Relaxed structures from a DFT study of these cases:
- a Ga dangling bond (backed by three N) with Si in place of the Ga near the interface of Si3N4 on the polar faces of Al0.25Ga0.75N
- a Ga dangling bond (backed by three N) near the interface of Si3N4 on the polar faces of Al0.25Ga0.75N

They can include metastable forms and reference structures, such as a clean host or a free molecule. Learned potentials proposed many of the starting structures, and made any amorphous part.

A periodic cell (Al20Ga54H20N146Si51, charge +1, net moment 1 μB), relaxed in r2SCAN:
291
Lattice="11.4786 0 0 -0.4415 11.4701 0 -0.3003 -0.2072 23.7841" pbc="T T T"
H 7.266 10.318 0.017
N 10.195 1.202 0.472
N 0.041 6.632 0.538
N 9.173 4.409 0.679
N 6.989 1.982 0.783
N 3.831 2.716 0.834
N 0.748 3.523 0.836
N 6.088 5.029 0.766
N 2.124 8.899 0.835
N 10.56 9.681 0.814
N 4.303 11.081 0.775
N 1.634 0.418 0.949
N 3.099 5.806 0.947
N 8.301 7.371 0.915
N 5.242 8.043 0.906
N 7.465 10.423 1.001
Ga 8.741 2.499 1.234
Al 0.401 1.681 1.348
Ga 10.137 7.857 1.323
Al 9.247 10.969 1.303
Ga 6.535 0.279 1.417
Ga 3.359 0.895 1.431
Ga 5.687 3.191 1.391
Ga 10.95 4.874 1.395
Ga 7.833 5.573 1.441
Al 4.762 6.27 1.445
Ga 1.789 7.05 1.368
Al 0.837 10.187 1.404
Ga 2.575 4.098 1.45
Ga 6.985 8.633 1.537
Ga 3.9 9.33 1.487
N 8.787 2.516 3.25
N 9.225 10.937 3.226
N 0.353 1.757 3.267
N 10.962 4.846 3.31
N 10.099 7.841 3.287
N 0.857 10.073 3.318
N 6.526 0.207 3.368
N 3.489 0.954 3.382
N 5.66 3.322 3.354
N 2.572 4.056 3.401
N 7.822 5.547 3.366
N 4.822 6.329 3.371
N 1.733 7.112 3.37
N 6.946 8.613 3.448
N 3.894 9.319 3.416
Ga 1.678 0.444 3.899
Ga 10.092 1.241 3.931
Ga 6.995 2.015 3.92
Ga 9.199 4.287 3.944
Al 3.04 5.829 3.915
Ga 10.542 9.648 3.918
Ga 3.901 2.756 3.974
Ga 0.801 3.519 3.956
Al 6.085 5.057 3.968
Ga -0.036 6.61 3.984
Ga 8.33 7.342 3.969
Al 5.214 8.077 4.007
Al 2.134 8.854 3.987
Ga 7.454 10.433 3.959
Ga 4.344 11.14 4.019
N 2.996 5.841 5.85
N 1.686 0.457 5.882
N 10.092 1.226 5.89
N 6.984 1.958 5.901
N 3.893 2.753 5.923
N 0.772 3.544 5.918
N 9.249 4.3 5.9
N 6.102 5.042 5.859
N -0.034 6.558 5.941
N 8.332 7.358 5.911
N 5.188 8.128 5.893
N 2.162 8.85 5.895
N 10.53 9.649 5.876
N 7.42 10.454 5.918
N 4.369 11.126 5.979
Al 6.547 0.213 6.516
Ga 3.45 0.961 6.519
Ga 0.378 1.738 6.538
Ga 8.759 2.5 6.502
Ga 5.667 3.259 6.521
Ga 2.566 4.05 6.511
Al 10.979 4.802 6.514
Ga 7.87 5.557 6.492
Ga 4.771 6.319 6.511
Al 1.717 7.093 6.484
Ga 10.109 7.872 6.524
Ga 6.974 8.642 6.496
Al 3.89 9.363 6.512
Ga 0.826 10.14 6.529
Ga 9.207 10.914 6.532
N 6.532 0.216 8.433
N 10.99 4.789 8.415
N 7.818 5.551 8.434
N 1.726 7.092 8.38
N 6.94 8.626 8.447
N 3.918 9.334 8.415
N 3.419 0.995 8.489
N 0.414 1.699 8.523
N 8.756 2.501 8.45
N 5.622 3.278 8.496
N 2.612 3.996 8.49
N 4.823 6.317 8.48
N 10.102 7.91 8.472
N 0.842 10.186 8.514
N 9.206 10.912 8.492
Ga 9.195 4.313 9.021
Al 6.098 5.029 9.047
Ga -0.043 6.602 9.019
Ga 8.309 7.358 9.008
Al 5.218 8.092 9.025
Ga 4.307 11.139 9.012
Al 1.717 0.451 9.102
Ga 10.083 1.232 9.097
Ga 6.983 2.001 9.079
Al 3.894 2.736 9.062
Ga 0.835 3.517 9.12
Ga 3.02 5.809 9.082
Ga 2.148 8.852 9.103
Ga 7.423 10.406 9.077
Ga 10.555 9.691 9.179
N 9.189 4.315 10.946
N 6.098 4.98 10.949
N -0.019 6.643 10.943
N 8.334 7.382 10.92
N 5.193 8.114 10.917
N 10.086 1.292 11.046
N 3.876 2.602 11.016
N 2.964 5.811 11.035
N 7.403 10.424 11.047
N 4.173 11.143 11.011
N 1.802 0.483 11.064
N 7.044 1.985 11.056
N 0.814 3.491 11.13
N 2.177 8.802 11.076
N 10.569 9.773 11.21
Ga 10.958 4.872 11.523
Ga 6.46 0.199 11.6
Si 3.452 0.936 11.554
Al 0.367 1.708 11.641
Al 8.799 2.58 11.572
Ga 5.669 3.204 11.64
Ga 7.85 5.616 11.582
Ga 4.772 6.28 11.558
Ga 10.096 7.902 11.598
Ga 6.977 8.599 11.562
Al 3.906 9.279 11.622
Al 1.667 7.058 11.674
Ga 2.576 4.045 11.799
Ga 9.123 11.03 11.758
Ga 0.948 10.093 11.89
H 0.279 1.432 13.205
N 6.077 0.059 13.426
N 8.95 2.941 13.378
N 10.791 5.203 13.447
N 6.978 8.289 13.446
N 8.068 5.769 13.495
N 5 6.123 13.451
N 1.393 7.152 13.542
N 9.989 7.819 13.488
N 2.962 4.27 13.649
N 4.055 8.709 13.556
N 5.578 3.142 13.728
N 9.022 -0.007 13.793
N 1.573 9.834 13.808
H 6.555 3.405 13.917
H -0.02 4.534 13.868
Si 9.147 4.566 13.932
Si 8.393 7.417 14.005
Si 5.488 7.63 14.045
H 4.248 9.636 13.971
Si -0.217 6.842 14.115
Si 4.557 4.671 14.215
H 0.456 2.64 14.297
Si 2.38 8.34 14.319
H 9.319 10.962 14.348
Si 5.669 1.378 14.511
Si 6.957 11.18 14.479
Si 8.865 1.72 14.562
N 0.556 3.393 14.987
Si 2.176 3.9 15.118
Si 0.895 10.607 15.108
N 7.297 1.386 15.165
N 1.535 0.808 15.37
N 10.671 10.653 15.526
N 9.203 4.316 15.598
N 3.38 2.741 15.695
N 8.463 7.859 15.709
N 4.673 0.484 15.768
N 10.114 1.838 15.758
N 5.686 7.661 15.752
N 6.583 10.178 15.779
N 4.708 4.844 15.941
N -0.385 6.794 15.863
Si 10.624 3.461 16.024
N 2.805 8.045 16.002
Si -0.09 0.808 16.142
Si 3.028 1.185 16.143
H 9.036 5.104 16.21
N 1.95 5.258 16.233
Si 7.035 8.591 16.297
Si 9.803 7.585 16.749
Si 4.369 7.932 16.748
N 1.282 10.019 16.741
Si 4.54 3.354 16.841
Si 5.271 10.867 16.785
H 6.452 2.101 16.955
Si 0.5 5.755 17.002
Si 3.438 5.402 17.052
Si -0.369 10.197 17.149
N 4.238 9.582 17.376
N 11.08 4.211 17.463
Si 2.504 9.166 17.455
N 5.7 2.383 17.587
H 6.812 6.046 17.689
N 2.594 1.358 17.785
N 10.295 8.917 17.79
N -0.141 0.315 17.86
N 9.399 6.431 17.937
N 6.849 0.126 18.031
N 3.485 4.009 18.046
N 4.051 6.707 17.95
N 7.08 8.774 18.006
H 2.04 0.619 18.192
N 0.607 6.75 18.436
H 8.735 2.142 18.528
Si 7.928 5.991 18.648
Si 7.37 10.365 18.738
Si 2.67 2.736 18.794
Si 10.063 3.887 18.905
Si 5.909 1.282 19.017
N 9.648 2.207 18.97
N 8.356 4.428 19.195
Si 10.569 6.513 19.223
N 2.105 8.852 19.187
Si 10.362 0.686 19.277
N 8.978 10.674 19.356
Si 10.108 9.297 19.496
Si 6.501 8.127 19.573
Si 4.274 6.28 19.677
N 4.976 -0.063 19.81
N 1.299 3.029 19.824
Si 1.605 7.27 19.794
N 10.932 4.979 19.928
N 3.82 2.302 19.969
N 5.423 4.905 20.015
N 2.564 5.862 20.127
N 7.498 6.863 20.098
N 4.892 7.926 20.123
N 6.403 2.479 20.236
N 9.899 7.771 20.168
N 6.639 9.756 20.174
Si 7.112 4.048 20.296
N 2.14 0.322 20.361
N -0.03 9.89 20.45
Si 1.716 10.067 20.435
Si 1.126 4.656 20.47
Si 4.896 3.373 20.613
Si 3.772 0.743 20.651
Si 4.78 9.737 20.659
Si 1.125 1.597 20.909
N 10.985 0.937 20.996
H -0.391 10.702 20.968
Si 8.695 7.375 21.322
N 0.705 7.371 21.412
H 0.163 8.235 21.371
N 3.135 9.88 21.53
Si 7.26 10.096 21.773
N 8.365 0.285 22.01
N 7.346 4.327 22.035
N 0.775 4.831 22.183
N 9.547 6.031 22.214
N 8.208 8.749 22.175
H 7.559 0.833 22.335
N 4.07 0.945 22.329
N 4.504 3.651 22.267
N 5.529 10.149 22.262
Si 9.804 1.259 22.37
N 1.665 2.297 22.396
N 10.105 3.039 22.376
H 5.466 6.146 22.393
Si -0.162 6.244 22.499
Si 8.956 4.408 22.687
Si 5.761 4.756 22.795
Si 4.048 10.83 22.809
Si 3.42 2.415 22.897
Si 0.367 3.352 22.895
H 1.9 8.671 23.597
H 10.206 9.449 23.574
H 7.943 7.323 23.688
H 4.972 7.893 23.669

A periodic cell (Al20Ga54H20N146Si51, charge +2), relaxed in HSE06:
291
Lattice="11.4786 0 0 -0.4415 11.4701 0 -0.3003 -0.2072 23.7841" pbc="T T T"
H 7.282 10.316 0.019
N 10.199 1.203 0.473
N 0.038 6.633 0.532
N 9.174 4.41 0.677
N 6.991 1.983 0.819
N 3.831 2.714 0.84
N 0.749 3.525 0.839
N 6.088 5.028 0.765
N 2.122 8.9 0.846
N 10.563 9.682 0.823
N 4.305 11.078 0.777
N 8.303 7.372 0.915
N 5.242 8.041 0.914
N 1.639 0.419 1.005
N 3.097 5.805 0.983
N 7.468 10.42 1.006
Ga 8.748 2.501 1.229
Ga 10.137 7.856 1.319
Al 9.249 10.971 1.304
Ga 6.54 0.273 1.413
Ga 3.373 0.896 1.435
Al 0.398 1.686 1.352
Ga 5.686 3.198 1.388
Ga 10.949 4.877 1.386
Ga 7.833 5.573 1.433
Al 4.765 6.268 1.448
Ga 1.781 7.05 1.365
Al 0.835 10.183 1.419
Ga 2.572 4.092 1.451
Ga 6.988 8.629 1.535
Ga 3.9 9.326 1.485
N 9.226 10.936 3.229
N 0.348 1.761 3.28
N 8.791 2.518 3.25
N 10.961 4.848 3.305
N 10.097 7.838 3.288
N 0.854 10.069 3.336
N 6.53 0.202 3.375
N 3.495 0.954 3.415
N 5.659 3.323 3.362
N 2.572 4.051 3.411
N 7.824 5.546 3.363
N 4.827 6.328 3.375
N 1.728 7.111 3.371
N 6.948 8.611 3.449
N 3.897 9.317 3.423
Ga 1.667 0.441 3.865
Ga 10.085 1.24 3.928
Ga 7.001 2.015 3.904
Ga 9.2 4.288 3.939
Al 3.04 5.832 3.899
Ga 10.534 9.639 3.915
Ga 3.906 2.771 3.967
Ga 0.794 3.528 3.951
Al 6.091 5.059 3.965
Ga -0.039 6.608 3.982
Ga 8.329 7.338 3.966
Al 5.22 8.072 4.003
Al 2.135 8.845 3.984
Ga 7.459 10.427 3.953
Ga 4.358 11.125 4.003
N 2.998 5.84 5.844
N 1.682 0.453 5.909
N 10.087 1.221 5.888
N 6.987 1.959 5.892
N 0.77 3.547 5.916
N 9.248 4.3 5.899
N 6.105 5.042 5.858
N -0.036 6.558 5.941
N 8.33 7.357 5.911
N 5.193 8.123 5.889
N 2.161 8.844 5.892
N 10.525 9.645 5.873
N 7.423 10.448 5.914
N 3.894 2.751 5.958
N 4.37 11.121 6.007
Ga 3.455 0.952 6.349
Al 6.573 0.217 6.505
Ga 0.36 1.751 6.526
Ga 8.761 2.502 6.498
Ga 5.688 3.264 6.515
Ga 2.551 4.065 6.505
Al 10.974 4.805 6.513
Ga 7.873 5.558 6.49
Ga 4.772 6.315 6.506
Al 1.715 7.085 6.478
Ga 10.105 7.867 6.524
Ga 6.977 8.639 6.496
Al 3.888 9.335 6.5
Ga 0.816 10.115 6.516
Ga 9.208 10.91 6.532
N 6.56 0.219 8.418
N 8.75 2.504 8.447
N 10.989 4.787 8.415
N 7.822 5.552 8.434
N 1.722 7.092 8.377
N 6.94 8.626 8.449
N 3.916 9.302 8.399
N 0.389 1.71 8.502
N 5.639 3.288 8.484
N 2.6 4.014 8.478
N 4.823 6.307 8.477
N 10.098 7.903 8.472
N 0.827 10.16 8.493
N 9.211 10.909 8.494
N 3.424 0.988 8.884
Ga 9.195 4.313 9.023
Ga -0.046 6.599 9.02
Ga 8.309 7.354 9.014
Al 5.227 8.071 9.029
Ga 4.404 11.048 8.97
Al 1.598 0.416 9.071
Ga 10.063 1.234 9.1
Ga 6.988 2.006 9.086
Al 3.92 2.842 9.056
Ga 0.83 3.522 9.122
Al 6.111 5.038 9.054
Ga 3.016 5.825 9.088
Ga 2.141 8.844 9.105
Ga 7.44 10.396 9.088
Ga 10.541 9.673 9.189
Si 3.446 0.928 10.78
N 9.191 4.314 10.946
N -0.018 6.641 10.943
N 8.333 7.383 10.923
N 5.192 8.11 10.918
N 1.781 0.466 11.03
N 10.088 1.291 11.044
N 3.888 2.619 11.017
N 6.097 4.974 10.953
N 2.963 5.808 11.037
N 4.195 11.122 10.986
N 7.043 1.985 11.054
N 0.82 3.488 11.122
N 2.178 8.805 11.071
N 7.399 10.428 11.054
N 10.573 9.774 11.213
Ga 10.958 4.871 11.53
Ga 6.461 0.208 11.619
Al 0.374 1.708 11.636
Al 8.804 2.582 11.576
Ga 7.852 5.615 11.589
Ga 4.772 6.275 11.568
Ga 10.097 7.9 11.607
Ga 6.977 8.596 11.57
Al 3.903 9.27 11.629
Ga 5.676 3.2 11.663
Al 1.665 7.059 11.68
Ga 2.57 4.043 11.814
Ga 9.124 11.032 11.769
Ga 0.958 10.095 11.903
H 0.312 1.413 13.195
N 6.068 0.093 13.439
N 8.954 2.94 13.378
N 10.798 5.198 13.45
N 6.975 8.278 13.448
N 8.074 5.762 13.495
N 5.003 6.114 13.456
N 1.386 7.163 13.542
N 9.985 7.81 13.491
N 4.056 8.703 13.555
N 5.577 3.139 13.743
N 2.961 4.267 13.656
N 9.019 -0.002 13.797
N 1.583 9.843 13.807
H 6.55 3.411 13.931
H -0.018 4.531 13.88
Si 9.156 4.564 13.933
Si 8.391 7.409 14.012
H 4.252 9.625 13.974
Si -0.22 6.84 14.12
Si 5.488 7.622 14.05
Si 4.552 4.668 14.229
H 0.471 2.634 14.32
Si 2.38 8.344 14.323
H 9.312 10.97 14.357
Si 5.688 1.398 14.549
Si 6.953 11.194 14.488
Si 8.877 1.725 14.57
N 0.564 3.395 14.996
Si 2.18 3.908 15.134
Si 0.904 10.61 15.112
N 7.312 1.391 15.182
N 1.547 0.81 15.375
N 10.681 10.661 15.522
N 9.21 4.309 15.595
N 3.386 2.747 15.699
N 8.459 7.857 15.712
N 4.68 0.501 15.779
N 10.131 1.84 15.755
N 5.686 7.662 15.754
N 6.579 10.182 15.778
N -0.391 6.79 15.863
Si 10.63 3.463 16.028
N 4.698 4.848 15.951
N 2.808 8.048 16.002
Si -0.078 0.81 16.145
Si 3.034 1.193 16.157
H 9.034 5.091 16.211
N 1.945 5.262 16.244
Si 7.033 8.594 16.296
N 1.282 10.017 16.738
Si 9.801 7.582 16.751
Si 4.371 7.937 16.751
Si 5.274 10.871 16.793
Si 4.535 3.36 16.854
H 6.45 2.104 16.972
Si 0.49 5.756 17.008
Si 3.431 5.408 17.062
Si -0.369 10.197 17.146
N 4.235 9.586 17.369
N 11.077 4.218 17.466
Si 2.505 9.165 17.453
N 5.691 2.383 17.595
H 6.813 6.054 17.697
N 2.588 1.37 17.791
N 10.293 8.917 17.784
N -0.136 0.314 17.857
N 9.403 6.428 17.941
N 6.836 0.13 18.035
N 4.048 6.714 17.954
N 7.075 8.781 18.005
N 3.486 4.016 18.058
H 2.032 0.633 18.197
N 0.605 6.755 18.435
H 8.728 2.154 18.574
Si 7.932 5.996 18.653
Si 7.365 10.371 18.736
Si 2.676 2.74 18.807
Si 10.066 3.896 18.908
Si 5.893 1.289 19.025
N 9.661 2.215 18.968
N 8.359 4.434 19.204
Si 10.57 6.519 19.228
N 2.109 8.852 19.183
Si 10.367 0.689 19.274
N 8.977 10.68 19.347
Si 10.106 9.303 19.486
Si 6.501 8.131 19.571
Si 4.272 6.286 19.679
N 4.979 -0.065 19.817
N 1.311 3.037 19.837
Si 1.602 7.271 19.787
N 10.939 4.985 19.931
N 3.834 2.292 19.969
N 5.422 4.91 20.033
N 2.563 5.868 20.126
N 7.497 6.867 20.1
N 4.893 7.933 20.121
N 6.405 2.488 20.237
N 9.895 7.779 20.166
N 6.64 9.759 20.173
Si 7.107 4.061 20.298
N 2.139 0.326 20.359
N -0.027 9.895 20.433
Si 1.717 10.069 20.425
Si 1.131 4.666 20.472
Si 4.899 3.37 20.62
Si 3.771 0.733 20.658
Si 4.784 9.742 20.657
Si 1.129 1.603 20.91
N 10.99 0.939 20.997
H -0.386 10.705 20.952
Si 8.691 7.379 21.319
H 0.146 8.225 21.345
N 0.694 7.367 21.397
N 3.139 9.893 21.522
Si 7.264 10.094 21.77
N 8.374 0.279 22.015
N 7.344 4.331 22.037
N 0.775 4.831 22.186
N 9.544 6.033 22.212
N 8.202 8.745 22.181
H 7.562 0.84 22.288
N 4.064 0.943 22.337
N 4.503 3.645 22.274
N 5.532 10.15 22.26
Si 9.81 1.258 22.367
N 1.663 2.293 22.405
N 10.106 3.037 22.384
H 5.454 6.146 22.399
Si -0.17 6.241 22.486
Si 8.956 4.41 22.684
Si 5.759 4.756 22.789
Si 4.051 10.829 22.804
Si 3.417 2.413 22.898
Si 0.364 3.352 22.895
H 1.889 8.682 23.609
H 10.214 9.455 23.585
H 7.948 7.329 23.689
H 4.972 7.884 23.679

A periodic cell (Al20Ga54H20N146Si51, charge +1, net moment 1 μB), relaxed in HSE06:
291
Lattice="11.4786 0 0 -0.4415 11.4701 0 -0.3003 -0.2072 23.7841" pbc="T T T"
H 7.292 10.314 0.021
N 10.197 1.203 0.473
N 0.039 6.633 0.533
N 9.174 4.41 0.678
N 6.991 1.982 0.806
N 3.832 2.716 0.833
N 0.75 3.524 0.836
N 6.088 5.028 0.765
N 2.122 8.901 0.846
N 10.562 9.682 0.828
N 4.305 11.077 0.771
N 8.304 7.373 0.92
N 5.244 8.042 0.918
N 1.635 0.417 0.968
N 3.099 5.807 0.971
N 7.47 10.42 1.008
Ga 8.744 2.5 1.239
Ga 10.139 7.858 1.331
Al 9.25 10.971 1.316
Ga 6.538 0.274 1.42
Ga 3.365 0.894 1.433
Al 0.403 1.681 1.354
Ga 5.687 3.194 1.395
Ga 10.951 4.874 1.392
Ga 7.833 5.574 1.44
Ga 1.786 7.052 1.373
Al 0.837 10.188 1.422
Ga 2.577 4.095 1.455
Al 4.764 6.269 1.455
Ga 6.987 8.631 1.545
Ga 3.9 9.329 1.493
N 9.226 10.937 3.237
N 0.354 1.758 3.274
N 8.791 2.517 3.255
N 10.962 4.847 3.309
N 10.1 7.84 3.295
N 0.858 10.073 3.332
N 6.527 0.204 3.372
N 3.494 0.955 3.386
N 5.661 3.323 3.358
N 2.573 4.054 3.406
N 7.824 5.547 3.368
N 4.826 6.329 3.379
N 1.73 7.112 3.375
N 3.896 9.32 3.422
N 6.947 8.613 3.456
Ga 1.682 0.446 3.9
Ga 10.094 1.242 3.936
Ga 6.997 2.014 3.919
Ga 9.201 4.288 3.947
Al 3.04 5.829 3.913
Ga 10.543 9.646 3.926
Ga 3.903 2.757 3.979
Ga 0.8 3.522 3.959
Al 6.088 5.056 3.973
Ga -0.036 6.608 3.99
Ga 8.329 7.34 3.976
Al 5.215 8.078 4.013
Al 2.138 8.852 3.994
Ga 7.453 10.434 3.965
Ga 4.346 11.14 4.025
N 1.688 0.458 5.885
N 10.093 1.225 5.895
N 6.986 1.958 5.902
N 3.894 2.752 5.928
N 0.773 3.544 5.921
N 9.249 4.3 5.903
N 6.105 5.041 5.865
N 2.998 5.84 5.851
N -0.034 6.558 5.946
N 8.332 7.358 5.918
N 5.19 8.127 5.898
N 2.163 8.849 5.901
N 10.531 9.648 5.883
N 7.421 10.453 5.924
N 4.37 11.125 5.984
Al 6.549 0.212 6.52
Ga 3.451 0.961 6.522
Ga 0.38 1.738 6.54
Ga 8.76 2.499 6.505
Ga 5.668 3.257 6.523
Ga 2.567 4.05 6.512
Al 10.98 4.801 6.518
Ga 7.871 5.556 6.496
Ga 4.772 6.318 6.512
Al 1.72 7.09 6.486
Ga 10.109 7.871 6.53
Ga 6.974 8.642 6.501
Al 3.893 9.361 6.515
Ga 0.827 10.14 6.53
Ga 9.208 10.914 6.538
N 6.534 0.216 8.438
N 10.99 4.787 8.42
N 7.819 5.549 8.439
N 1.727 7.09 8.383
N 3.919 9.333 8.419
N 3.421 0.993 8.492
N 0.415 1.698 8.524
N 8.756 2.5 8.454
N 5.623 3.277 8.497
N 2.613 3.997 8.49
N 4.823 6.315 8.481
N 10.102 7.909 8.478
N 6.941 8.626 8.452
N 0.843 10.185 8.515
N 9.206 10.911 8.498
Ga 9.195 4.31 9.023
Ga -0.042 6.601 9.02
Ga 8.309 7.356 9.013
Al 5.22 8.09 9.027
Ga 4.309 11.138 9.012
Al 1.718 0.45 9.101
Ga 10.084 1.232 9.099
Ga 6.984 2 9.081
Al 3.894 2.736 9.061
Ga 0.838 3.515 9.119
Al 6.098 5.029 9.05
Ga 3.021 5.808 9.084
Ga 2.149 8.851 9.101
Ga 7.423 10.405 9.082
Ga 10.556 9.691 9.183
N 9.191 4.313 10.949
N -0.02 6.641 10.945
N 8.333 7.381 10.924
N 5.194 8.109 10.92
N 10.088 1.29 11.047
N 3.877 2.6 11.016
N 6.097 4.977 10.952
N 2.963 5.809 11.037
N 4.176 11.14 11.01
N 1.804 0.479 11.06
N 7.043 1.983 11.057
N 0.817 3.492 11.126
N 2.176 8.8 11.075
N 7.403 10.423 11.053
N 10.57 9.772 11.213
Si 3.454 0.933 11.543
Ga 10.959 4.869 11.524
Ga 6.461 0.199 11.605
Al 0.371 1.709 11.634
Al 8.8 2.579 11.572
Ga 5.668 3.201 11.641
Ga 7.85 5.613 11.583
Ga 4.772 6.276 11.561
Ga 10.096 7.9 11.601
Ga 6.977 8.596 11.566
Al 3.904 9.273 11.619
Al 1.666 7.057 11.675
Ga 2.576 4.043 11.8
Ga 9.124 11.031 11.759
Ga 0.95 10.092 11.889
H 0.298 1.434 13.199
N 6.079 0.07 13.432
N 8.951 2.94 13.377
N 10.795 5.197 13.449
N 6.974 8.278 13.449
N 8.072 5.762 13.494
N 5.002 6.112 13.454
N 1.386 7.156 13.543
N 9.984 7.81 13.49
N 4.052 8.7 13.555
N 5.573 3.136 13.735
N 2.958 4.269 13.652
N 9.02 -0.001 13.799
N 1.574 9.834 13.809
H 6.547 3.403 13.924
H -0.02 4.531 13.874
Si 9.153 4.563 13.928
Si 8.389 7.407 14.008
Si 5.485 7.62 14.045
H 4.249 9.624 13.967
Si -0.222 6.838 14.115
Si 4.551 4.663 14.221
H 0.465 2.637 14.312
Si 2.377 8.342 14.318
H 9.316 10.973 14.356
Si 5.67 1.384 14.518
Si 6.956 11.191 14.486
Si 8.867 1.724 14.566
N 0.561 3.392 14.996
Si 2.178 3.907 15.126
Si 0.9 10.607 15.11
N 7.298 1.39 15.171
N 1.54 0.807 15.375
N 10.677 10.658 15.524
N 9.208 4.31 15.592
N 3.38 2.747 15.698
N 8.458 7.855 15.71
N 4.674 0.495 15.77
N 10.122 1.839 15.757
N 5.684 7.661 15.752
N 6.581 10.182 15.78
N 4.697 4.845 15.946
N -0.392 6.79 15.861
Si 10.626 3.462 16.023
N 2.805 8.047 16.002
Si -0.083 0.81 16.141
Si 3.031 1.19 16.147
H 9.037 5.095 16.206
N 1.943 5.259 16.242
Si 7.032 8.593 16.292
Si 9.801 7.582 16.748
Si 4.369 7.936 16.747
N 1.281 10.018 16.74
Si 4.532 3.356 16.846
Si 5.271 10.872 16.785
H 6.438 2.091 16.956
Si 0.488 5.755 17.004
Si 3.431 5.405 17.056
Si -0.37 10.198 17.147
Si 2.504 9.164 17.449
N 4.234 9.585 17.367
N 11.073 4.217 17.463
N 5.688 2.378 17.587
H 6.812 6.054 17.694
N 2.589 1.367 17.785
N 10.292 8.917 17.783
N -0.14 0.315 17.857
N 9.402 6.429 17.939
N 6.836 0.13 18.032
N 4.047 6.712 17.95
N 7.075 8.779 18.003
N 3.486 4.014 18.054
H 2.035 0.629 18.191
N 0.603 6.753 18.433
H 8.731 2.152 18.562
Si 7.931 5.996 18.651
Si 7.364 10.37 18.732
Si 2.676 2.737 18.8
Si 10.064 3.896 18.904
Si 5.892 1.29 19.018
N 9.658 2.215 18.968
N 8.358 4.433 19.2
Si 10.569 6.518 19.226
N 2.108 8.851 19.181
Si 10.366 0.689 19.275
N 8.975 10.68 19.346
Si 10.104 9.302 19.485
Si 6.5 8.131 19.569
Si 4.272 6.285 19.674
N 4.978 -0.064 19.811
N 1.309 3.036 19.83
Si 1.601 7.27 19.785
N 10.937 4.984 19.928
N 3.833 2.292 19.964
N 5.422 4.91 20.026
N 2.562 5.867 20.123
N 7.497 6.866 20.097
N 4.893 7.932 20.117
N 6.403 2.489 20.23
N 9.894 7.779 20.165
N 6.64 9.759 20.17
Si 7.106 4.061 20.296
N 2.138 0.326 20.355
N -0.028 9.895 20.43
Si 1.717 10.069 20.422
Si 1.129 4.664 20.47
Si 4.898 3.371 20.615
Si 3.771 0.733 20.655
Si 4.783 9.743 20.654
Si 1.128 1.603 20.908
H -0.386 10.705 20.95
N 10.989 0.939 20.996
Si 8.691 7.378 21.319
H 0.146 8.224 21.344
N 0.693 7.365 21.394
N 3.139 9.894 21.516
Si 7.262 10.094 21.769
N 8.374 0.278 22.017
N 7.345 4.33 22.035
N 0.773 4.831 22.183
N 9.544 6.032 22.21
N 8.199 8.745 22.175
H 7.567 0.831 22.322
N 4.065 0.943 22.331
N 4.504 3.646 22.268
N 5.53 10.151 22.254
Si 9.81 1.257 22.375
N 1.665 2.297 22.397
N 10.106 3.036 22.382
H 5.457 6.142 22.394
Si -0.169 6.241 22.491
Si 8.956 4.408 22.688
Si 5.759 4.753 22.793
Si 4.051 10.83 22.804
Si 3.419 2.414 22.896
Si 0.366 3.351 22.895
H 1.89 8.682 23.61
H 10.213 9.457 23.59
H 7.95 7.33 23.695
H 4.975 7.885 23.683
